Crystal; Case; Method; Remark; Arrhenius activation energy referenced to the adsorbed state at 250 °C [eV]; log10 of the forward rate constant from the adsorbed state (s⁻¹) at 250 °C; log kb (base 10, backward reaction, s⁻¹) at 250 °C; log10 of the reaction probability per impingement at T = 250 °C
methylated amorphous SiO2 (a model of SiOCH), with 2.8 Si-CH3 and 1.4 OH per nm²; reaction O-H* + AlCl3 → O-AlCl2* + HCl, 1.45 nm² cell, gas at 10 Pa; transition-state theory on optB88-vdW//r2SCAN+rVV10; "r2SCAN+rVV10 missed its lab check on sticking probabilities; a lower path may exist; one patch of a glass that a learned potential made; the slab may have a lower form"; 0.58; 7.2; 11.8; 0.0